Computed values

otherwise hydrogen-saturated 2×1 silicon (001) surface, band of the rock of SiH3 bonded to Si (2 modes per cell) at the reacting site after the step Si2H6(g) → SiH3* + SiH3* (at neighbouring atoms of two dimers in one row (bare Si and bare Ge)), cell area 2.4 nm² by r2SCAN+rVV10 (remark: the product may have lower forms) → intensity-weighted average harmonic wavenumber 520 cm^-1, harmonic wavenumber ν̃ of the deuterated analogue (D instead of H) 407 cm^-1
low quartz (silica), C-S pair (C_{Si}–S_{O}), charge 0, C1 symmetry, local vibrational mode: the 2nd highest of 3, in a phonon gap by RPBE at r2SCAN's lattice (remark: its lab check passed, but had no case like this; may lie within the host's longitudinal optical band) → mode frequency (harmonic) 875 cm^-1
(0001)-oriented β-Si₃N₄ with 6.0 NH₂ and 6.0 NH surface species per nm², band of the C-H stretch of CH3 bonded to N (the highest in wavenumber of 3 such; 3 modes per cell) at the reacting site after the step N-H* + Hf(NMe2)4 → N-Hf(NMe2)3* + HNMe2, cell area 1.5 nm² by GGA-PBEsol (remark: such values missed their lab check in r2SCAN+rVV10; the product may have lower forms) → intensity-weighted average harmonic wavenumber 3007 cm^-1